DFT results

Sn<sub>6</sub>S<sub>2</sub>OTe<sub>3</sub> (C2/m) was studied in PET-MAD-S 1.6 (machine-learned potential) (remark: without LO-TO splitting), where its highest Γ-point phonon frequency equals 163 1/cm.